DFT results

When PtMoSi (#189) (3 GPa) is calculated with BLYP, the D(E) averaged from about 0.2 eV below to about 0.2 eV above E_F is 0.597 states/eV per atom.
We ran DFT (r2SCAN) on HfZrFeAl (F-43m) and found that its D(E) averaged from about 0.2 eV below to about 0.2 eV above E_F is 1.304 states/eV per atom and its mean Fermi velocity ⟨v_F⟩ is 1.940 10⁵ m/s.
We ran DFT (r2SCAN) on InVGe2 (#160) and found that its D(E) averaged from about 0.2 eV below to about 0.2 eV above E_F is 0.461 states/eV per atom and its mean Fermi velocity ⟨v_F⟩ is 4.577 10⁵ m/s.
When Sr2CrTiO6 (#225) is calculated with r2SCAN+rVV10, the D(E) averaged from about 0.2 eV below to about 0.2 eV above E_F is 0.365 states/eV per atom, the spin polarization near the Fermi level is 100 % and the maximum atom-resolved spin moment is 2.044 Bohr magnetons.
We ran DFT (LDA) on SnGe5 (#156) and found that its D(E) averaged from about 0.2 eV below to about 0.2 eV above E_F is 0.079 states/eV per atom.
When GaB4N4P (#160) is calculated with DFT-PBE, the D(E) averaged from about 0.2 eV below to about 0.2 eV above E_F is 0.036 states/eV per atom.
We ran rVV10 on PtReS4 (#10) and found that its D(E) averaged from about 0.2 eV below to about 0.2 eV above E_F is 0.550 states/eV per atom.
We ran DFT-PBE on EuGe2 (P6/mmm) (remark: doubtful) and found that its D(E) averaged from about 0.2 eV below to about 0.2 eV above E_F is 0.687 states/eV per atom and its spin polarization near the Fermi level is 44.22 %.
When MnCoPt3Pd3 (#115) is calculated with RPBE, the D(E) averaged from about 0.2 eV below to about 0.2 eV above E_F is 1.096 states/eV per atom, the spin polarization near the Fermi level is -23.47 % and the maximum atom-resolved spin moment is 3.781 Bohr magnetons.
We ran DFT-PBE on LaAgO3 (#221) (10 GPa) and found that its D(E) averaged from about 0.2 eV below to about 0.2 eV above E_F is 0.170 states/eV per atom.
When Ca2Sn (P63/mmc) (on the lattice of Ca2Ge) is calculated with DFT-PBE, the D(E) averaged from about 0.2 eV below to about 0.2 eV above E_F is 0.096 states/eV per atom.
When MoWO5 (#107) (at the lattice parameters of HfWO5) is calculated with vdW-DF-cx, the D(E) averaged from about 0.2 eV below to about 0.2 eV above E_F is 0.442 states/eV per atom.
We ran DFT (LDA) on In2Al5 (C2/m) (-1% biaxial strain in the (100) plane) and found that its D(E) averaged from about 0.2 eV below to about 0.2 eV above E_F is 0.409 states/eV per atom, its strain energy per atom is 0.819 meV atom⁻¹ and its average in-plane stress (σ_xx + σ_yy)/2 (tensile > 0) is -0.696 GPa.
When ZrTa3AlC5 (R3m) is calculated with LAK, the D(E) averaged from about 0.2 eV below to about 0.2 eV above E_F is 0.199 states/eV per atom.
We ran RPBE on HfTaV2Si4 (Pmmm) and found that its D(E) averaged from about 0.2 eV below to about 0.2 eV above E_F is 0.604 states/eV per atom.
We ran DFT-PBE on In3PSb2 (#139) (+1.6% [001] uniaxial strain) and found that its D(E) averaged from about 0.2 eV below to about 0.2 eV above E_F is 0.601 states/eV per atom, its strain energy per atom is 1.221 meV atom⁻¹ and its tension-positive uniaxial stress is 0.890 GPa.